Simulation summary

Task: estimate the DFT (r2SCAN) result for Nb₂LaCsO₇ [P4/mmm, No. 123] (uniaxial [100] strain of +2%, laterally clamped) (remark: doubtful).
Answer: orientationally averaged effective hole mass (harmonic average) 1.630 m_e